Compound & Symmetry & Theory & Remark & Excess enthalpy over a mechanical mixture of R3c MgSiO$_3$ and R3c MgTiO$_3$ [meV atom⁻¹] \\
\hline
Mg$_2$TiSiO$_6$ & R3 & DFT-PBE & doubtful: it includes the strain energy of another functional's geometry & -4.160 \\